GGA-PBEsol predicts that TiMoAl$_4$ in P2/c has a density of states within about 0.4 eV of the Fermi level of 0.650 states/eV per atom.